Compound, Space group, System, lab value, Theory, Remark, Result
Pt3Ge2, Cmcm, -, -, DFT-PBEsol, -, density of states within about 0.4 eV of the Fermi level 0.377 states/eV per atom
zinc-blende CdO, -, "(110) facet, 7.2 Å thick film", "bulk CdO (rock salt, Fm-3m): smallest direct gap 2.3 eV", PBE+D3, -, calculated smallest direct gap 0.761 eV
ordered W₀.₅Mo₀.₅SSe, P6̄m2, "neutral W vacancy (V(W)), 24-atom simulation cell", -, HSEsol, -, largest spin moment on one atom 0.000 μB
YAl4N5, Immm, -, -, DFT (LDA), -, hole mass (harmonic mean over directions) 0.442 m_e
hexagonal Na3Sb, P63/mmc, "(10-11) surface, 8.3 Å film", -, revPBE, doubtful: it includes the strain energy of another functional's geometry, surface energy 0.28 J/m²
Li₃AgCl₃Br, I4mm, "(100) facet, 10.3 Å thick film", -, DFT-PBEsol, doubtful: it includes the strain energy of another functional's geometry, surface energy 0.24 J/m²
theta-TaN, P-6m2, "(11-20) surface, 7.3 Å film", "TaN (phase not stated): work function 4.3 eV (film, approximate, gate metal)", DFT-PBE, -, work function 4.07 eV
BiSbSe2Te, R3m, "As substituting for Te, 1 in 7", -, PET-OMat-S+D3(BJ) (machine-learned potential), -, substitution energy 0.54 eV
Y₃Ag₂, -, "(100)-oriented slab, ~8 Å thick, outermost Ag replaced by Li", -, DFT (LDA), -, density of states within about 0.2 eV of the Fermi level 1.361 states/eV per atom
BaCaGa4P4, P-3m1, "(11-20) surface, 3.9 Å film", -, DFT-PBE, -, calculated band gap 0.72 eV
Na₂BrF, P4/mmm, "(110) facet, 14.0 Å thick film", -, HSE06@PBE, -, calculated smallest direct gap 6.129 eV
In₂GaP₂As, P3m1, -, -, SevenNet-0 (machine-learned potential), -, formation energy -0.25 eV per atom
skippenite (Bi₂Se₂Te), -, "Ge incorporated on the Bi sublattice (Ge(Bi)), 1-in-14 replacement", -, PBE+D3(BJ), doubtful, net spin moment of the cell 0.213 μB; largest spin moment on one atom 0.026 μB
wurtzite InSb, P6₃mc, "(112̄0) facet, 4.6 Å thick film", InSb (F-43m): electron affinity 4.6 eV, WC, -, electron affinity 3.48 eV
CsPbI₂Br perovskite, P4/mmm, -, -, DFT-HSE06, -, calculated band gap 1.97 eV
ordered Hf₀.₅Ti₀.₅Si, P2₁/m, -, -, DFT-PBE, -, lattice constant a 5.143 Å; lattice constant b 3.715 Å; lattice constant c 6.750 Å
GeSi5, P-1, "C substituting for Ge, 1 in 4", -, DFT-PBE, doubtful, substitution energy 1.71 eV
chalcopyrite AgGaSe2, I-42d, "(110) surface, 4.3 Å film", "bulk AgGaSe2 (chalcopyrite, I-42d): band gap 1.83 eV (300 K)", HSE06@PBE, -, calculated band gap 3.08 eV
SnO, Pmn2₁, "2D sheet, 3 ML", -, rev-vdW-DF2, -, hole mass (harmonic mean over directions) 2.323 m_e
Na3As-type Na₃P, -, "(0001) facet, 4.4 Å thick film", -, DFT-r2SCAN, -, electron affinity 1.81 eV
Na2AgSb, Cmcm, -, -, DFT (LDA), -, formation energy -0.36 eV per atom
Sn₃ZnO₄, -, 2D sheet, -, DFT-PBEsol, -, mean electron effective mass 0.67 electron masses
Sn₂GeS₂Se₄, -, "neutral Sn-on-Se antisite defect (Sn(Se)) (site 3 of 4) in a sheet, 27-atom simulation cell", -, DFT-r2SCAN, -, electron affinity 4.88 eV
rutile CrO₂, -, "(100) facet, 8.8 Å thick film", -, DFT (LDA), -, density of states within about 0.2 eV of the Fermi level 0.377 states/eV per atom; spin polarisation near the Fermi level 99.95 %; largest spin moment on one atom 2.341 μB
WVO₄, Cmmm, "(100) facet, 13.2 Å thick film", -, DFT-PBEsol, not the ground state, net magnetic moment 0.24 μB per atom
ZrMoN₂, P6̄m2, -, -, PET-OMat-S (machine-learned potential), -, lowest optical phonon at the zone centre (negative if imaginary) 173.9 cm⁻¹
ordered ReMoS₁.₅SeTe₁.₅, Cm, -, -, DFT-PBE, -, density of states within about 0.4 eV of the Fermi level 0.410 states/eV per atom
rock-salt NaBr, -, -, "a = 5.977 Å (NaCl structure, 299 K), density 3.203 g/cm³ (cubic, 298 K)", DFT-PBE, -, lattice constant a 6.036 Å; density 3.108 g/cm³; mean distance to the nearest neighbour 3.018 Å; mean distance from Br to its 6 nearest neighbours 3.018 Å
rhombohedral Al₄C₃, R3̄m, "(112̄0) facet, 6.7 Å thick film", bulk Al4C3 (R-3m): band gap 3.0 eV (approximate value), HSE06+D3(BJ), -, calculated band gap 2.22 eV
InAlO₃, R3c, -, -, SevenNet-l3i5 (machine-learned potential), -, volume 10.6 Å³ per atom
WN, P63mc, "neutral C interstitial, 36-atom cell, W-rich", -, DFT-r2SCAN, doubtful: it includes the strain energy of another functional's geometry, formation energy 1.48 eV
ZrGeO₄, P4/nbm, "In incorporated on the Ge sublattice (In(Ge)), 1-in-4 replacement", -, DFT (LDA), -, net spin moment of the cell 1 μB; largest spin moment on one atom 0.125 μB